DFT results

CdSnO3 (cadmium metastannate) (space group C2/m) was studied in PBE, where its average volume per atom equals 14 Å³ per atom.
Within r2SCAN, HfGeSn2O8 (space group I-4m2) is found to have an average volume per atom of 12 Å³ per atom.